aqueous cleavage of the In-O bond of In(OH)2(H2O)-OZn(OH)(H2O)2 (a cluster model of an oxide of In, Ga, Zn or Sn, such as IGZO or ITO) by HF2⁻, 3 additional explicit H₂O, etchant at 1 mol L⁻¹, path starting with binding of the new group at the metal center | LC-ωPBE-D3(BJ)/SMD//B3LYP-D4 (remark: this method missed its lab check; the change with temperature is unreliable; the metal has fewer neighbors than in many solids, so may react far more easily than its film; the metal may hold too few waters; ωB97M-V's barriers on metals are below measured ones; forms with a further bridge, which can be much lower, were left out) | common logarithm of the transition-state theory (TST) rate per bond per second in 1 molar etchant at 80 °C: 8.3
ethylenediamine-promoted hydrolytic cleavage of the Si–N bond of SiF3-NHSiH3 (a cluster representing silicon nitride) in water, 3 additional explicit water molecules, 1 M etchant, associative mechanism | ωB97M-V/C-PCM//B3LYP-D4 (remark: this method missed its lab check; the change with temperature is unreliable; another path, with a much lower barrier, may be taken instead; ωB97M-V's Si-N barriers are far below those from measured etch rates) | common logarithm of the transition-state theory (TST) rate per bond per second in 1 molar etchant at 80 °C: 6.4
aqueous cleavage of the In-O bond of In(OH)2(H2O)-OZn(OH)(H2O)2 (a cluster model of an oxide of In, Ga, Zn or Sn, such as IGZO or ITO) by OH⁻, reactants plus 3 explicit H2O, etchant conc. 1 M, hydrolysis route | ωB97M-V/C-PCM//B3LYP-D4 (remark: this method missed its lab check; the change with temperature is unreliable; the metal has fewer neighbors than in many solids, so may react far more easily than its film; the metal may hold too few waters; ωB97M-V's barriers on metals are below measured ones; forms with a further bridge, which can be much lower, were left out) | common logarithm of the transition-state theory (TST) rate per bond per second in 1 molar etchant at 80 °C: 6.3
acid hydrolysis of the Si–O bond in the SiO2 cluster model Si(OH)3-OSiH3 by aqueous H3O⁺, 2 additional explicit water molecules, 1 M etchant, associative mechanism | ωB97M-V/C-PCM//B3LYP-D4 (remark: this method missed its lab check; the change with temperature is unreliable; probably too high, as the hydronium must stay beside the bond) | common logarithm of the transition-state theory (TST) rate per bond per second in 1 molar etchant at 80 °C: 0.3 | common logarithm of the transition-state theory (TST) rate per bond per second in 1 molar etchant at 160 °C: 1.0
aqueous wet-etch step in which two HF together break the Al-N bond of the AlN model Al(OH)2(H2O)-NHAl(OH)2(H2O), 3 more waters included explicitly, 1 mol dm⁻³ etchant with its components already associated, metal first takes up the new ligand | LC-ωPBE-D3(BJ)/SMD//B3LYP-D4 (remark: this method missed its lab check; the change with temperature is unreliable; rough, as its top isn't a saddle; the metal has fewer neighbors than in many solids, so may react far more easily than its film; the metal may hold too few waters; ωB97M-V's barriers on metals are below measured ones; forms with a further bridge, which can be much lower, were left out) | log10(k_Eyring/s⁻¹) per bond at 80 °C with 1 mol/L pre-associated etchant: 4.1
wet-etch reaction in which aqueous OH⁻ cleaves the Si-O bond of SiF3-OPO(OH)2 (a molecular model of phosphosilicate glass), 3 additional explicit water molecules, 1 M etchant, associative mechanism | LC-ωPBE-D3(BJ)/SMD//B3LYP-D4 (remark: this method missed its lab check; the change with temperature is unreliable) | common logarithm of the transition-state theory (TST) rate per bond per second in 1 molar etchant at 80 °C: 8.0
splitting of Si(OSiH3)(CH3)2–OSiH3 (a cluster mimicking low-k organosilica) at the Si–O bond by HF2⁻ under aqueous conditions, 3 additional explicit water molecules, 1 M etchant, associative mechanism | r²SCAN-D4/SMD//B3LYP-D4 (remark: this method missed its lab check; the change with temperature is unreliable) | common logarithm of the transition-state theory (TST) rate per bond per second in 1 molar etchant at 80 °C: 0.0
aqueous Ta–N bond cleavage by H2O in TaO(OH)2-NHTaO(OH)2 (oxidized Ta nitride surface cluster), 3 extra explicit H2O, pure water, hydrolysis reaction | r²SCAN-D4/SMD//B3LYP-D4 (remark: this method missed its lab check; the change with temperature is unreliable; the metal has fewer neighbors than in many solids, so may react far more easily than its film; the metal may hold too few waters; ωB97M-V's barriers on metals are below measured ones; forms with a further bridge, which can be much lower, were left out) | log₁₀(k_TST/s⁻¹) per bond (pure H₂O, 80 °C): 6.7 | log₁₀(k_TST/s⁻¹) per bond (pure H₂O, 160 °C): 7.9
the aqueous cleavage of the Si-H bond of Si(OH)3-H by F⁻, 3 further explicit waters, etchant at 1 mol/L, associative path | ωB97M-V/C-PCM//B3LYP-D4 (remark: this method missed its lab check; the change with temperature is unreliable) | common logarithm of the transition-state theory (TST) rate per bond per second in 1 molar etchant at 80 °C: 1.2
aqueous-phase HF attack cleaving the Ge–N linkage of the Ge(OH)3-NH2 cluster representing an oxidized germanium nitride surface, 3 additional explicit water molecules, 1 M etchant, associative mechanism | r²SCAN-D4/SMD//B3LYP-D4 (remark: this method missed its lab check; the change with temperature is unreliable; a structure keeps a stray imaginary mode) | common logarithm of the transition-state theory (TST) rate per bond per second in 1 molar etchant at 80 °C: 7.5
NH3-promoted Si–N hydrolysis of the silicon nitride model cluster Si(NH2)3-N(SiH3)2 in water, 3 additional explicit water molecules, 1 M etchant, associative mechanism | ωB97M-V/C-PCM//B3LYP-D4 (remark: this method missed its lab check; the change with temperature is unreliable; ωB97M-V's Si-N barriers are far below those from measured etch rates) | common logarithm of the transition-state theory (TST) rate per bond per second in 1 molar etchant at 80 °C: -2.0
reaction of the silicon oxynitride model cluster SiF3-OSi(NH2)3 with aqueous OH⁻ to break the Si–O bond, 3 additional explicit water molecules, 1 M etchant, associative mechanism | r²SCAN-D4/SMD//B3LYP-D4 (remark: this method missed its lab check; the change with temperature is unreliable) | common logarithm of the transition-state theory (TST) rate per bond per second in 1 molar etchant at 80 °C: 5.0
aqueous oxidation of the Si-Si bond of Si(SiH3)(SnH3)(OH)-SiH3 (a cluster model of SiGeSn) by HO2⁻, 1 M etchant, +3 explicit H2O, multi-step oxidation | r²SCAN-D4/SMD//B3LYP-D4 (remark: this method missed its lab check; the change with temperature is unreliable; a lower path may exist) | common logarithm of the transition-state theory (TST) rate per bond per second in 1 molar etchant at 80 °C: 6.2
the aqueous cleavage of the Ti-N bond of Ti(OOH)(OH)2-NHTi(OH)3 (a cluster model of titanium nitride in peroxide) by HCl, 3 further explicit waters, etchant at 1 mol/L, its parts already together, a path on which the metal first binds the new group | r²SCAN-D4/SMD//B3LYP-D4 (remark: this method missed its lab check; the change with temperature is unreliable; the metal has fewer neighbors than in many solids, so may react far more easily than its film; the metal may hold too few waters; ωB97M-V's barriers on metals are below measured ones; forms with a further bridge, which can be much lower, were left out) | log10(k_Eyring/s⁻¹) per bond at 80 °C with 1 mol/L pre-associated etchant: 7.2
In–P bond-breaking step in the wet etching of InP (modeled by the In(OH)2(H2O)-PH2 cluster) by CH3COOH(aq), 3 additional explicit H₂O, etchant at 1 mol L⁻¹, path starting with binding of the new group at the metal center | ωB97M-V/C-PCM//B3LYP-D4 (remark: this method missed its lab check; the change with temperature is unreliable; the metal has fewer neighbors than in many solids, so may react far more easily than its film; the metal may hold too few waters; ωB97M-V's barriers on metals are below measured ones) | common logarithm of the transition-state theory (TST) rate per bond per second in 1 molar etchant at 80 °C: -3.5
aqueous cleavage of the Si-O bond of SiH-O at a corner of the cage Si4O6, whose other corners bear H (a cluster model of hydrogen silsesquioxane) by HF2⁻, 3 additional explicit water molecules, 1 M etchant, associative mechanism | PBE0-D3(BJ)/SMD//B3LYP-D4 (remark: this method missed its lab check; the change with temperature is unreliable; rough, as its top isn't a saddle) | common logarithm of the transition-state theory (TST) rate per bond per second in 1 molar etchant at 80 °C: 6.5